First-principles data

Within GW (G₀W₀@PBEsol), rock salt SrS [#225] is found to have a calculated minimum vertical band gap of 4.466 eV. In the lab, it shows a smallest direct gap of 4.83 eV (NaCl type, single crystal, 2 K, direct gap at X point).

MgCdSe2 [#160] was studied in HSE06@PBE, where its calculated minimum vertical band gap equals 2.184 eV.